Simulation summary

Task: estimate the DD-PBE0 on HSE06 geometries result for a nearest-neighbor Sc_Si–F_C pair in 4H-silicon carbide (4H polytype, charge -1, spin 1/2, on the hexagonal site of Si and the quasi-cubic site of C, about Cs symmetry, nucleus: Sc with 1 F at 2.02 Å and 3 C at 2.13 to 2.17 Å, part of the defect and with the most spin).
Answer: net spin within the atom's Voronoi cell 0.207 electrons